crystal	symmetry	method	result
Au2PdCa8	Cm, No. 8	DFT (r2SCAN)	mean Bader charge (Ca) 1.09 e; mean Bader charge (Pd) -2.88 e; mean Bader charge (Au) -2.92 e
AgYSrF6	P-31c, No. 163	DFT (r2SCAN)	mean Bader charge (Ag) 0.77 e; mean Bader charge (Sr) 1.75 e; mean Bader charge (Y) 2.38 e; mean Bader charge (F) -0.82 e
V4YbO8	P21/c, No. 14	r²SCAN+U	mean Bader charge (Yb) 2.05 e; mean Bader charge (V) 2.02 e; mean Bader charge (O) -1.27 e
Mn3Tl2S6	C2/m, No. 12	DFT (r2SCAN)	mean Bader charge (Tl) 0.61 e; mean Bader charge (Mn) 1.35 e; mean Bader charge (S) -0.88 e
Tl3BSe3	P21/m, No. 11	r²SCAN+rVV10	mean Bader charge (Tl) 0.54 e; mean Bader charge (B) 0.91 e; mean Bader charge (Se) -0.85 e
Ag3Sr4Ge	Pmm2, No. 25	DFT (r2SCAN)	mean Bader charge (Sr) 1.30 e; mean Bader charge (Ag) -1.22 e; mean Bader charge (Ge) -1.55 e
RhIr	C2/m	DFT (r2SCAN)	mean Bader charge (Rh) 0.08 e; mean Bader charge (Ir) -0.08 e
Ni3Fe	P4/mmm, No. 123	DFT (r2SCAN)	mean Bader charge (Fe) 0.34 e; mean Bader charge (Ni) -0.11 e